Computed values

Crystal, Symmetry, Theory, Remark, Result
yttrium oxide bromide, P4/nmm, r²SCAN+rVV10, -, C11 154 GPa; C12 37.5 GPa; C13 20.1 GPa; C33 27.8 GPa; C44 19.0 GPa; C66 56.4 GPa
cesium manganese trichloride, R-3m, r²SCAN+U+rVV10, -, C11 42.8 GPa; C12 14.7 GPa; C13 13.2 GPa; C33 56.5 GPa; C44 11.3 GPa; C14 0.8 GPa
C12H16N4NiO4S, C2/c, r²SCAN+rVV10, -, C44 8.9 GPa; C55 9.8 GPa; C66 2.3 GPa; C15 -3.4 GPa; C25 -8.7 GPa; C35 -4.8 GPa
Sr3Ni4Zn2, C2/m, r2SCAN, -, C11 90.0 GPa; C12 29.0 GPa; C13 29.2 GPa; C22 120 GPa; C23 37.7 GPa; C33 73.6 GPa
Fe2CrSe4, P-1, r2SCAN, -, C45 1.5 GPa; C46 2.6 GPa; C56 7.5 GPa
silver(I) fluorosulfate, C2/m, r²SCAN+rVV10, elastically unstable, C46 4.3 GPa
FeCo4, C2/m, r2SCAN, -, C46 46.8 GPa
Zr8C3Sb2N3, P-3m1, r2SCAN, -, C11 275 GPa; C12 135 GPa; C13 140 GPa; C33 286 GPa; C44 121 GPa; C14 0.9 GPa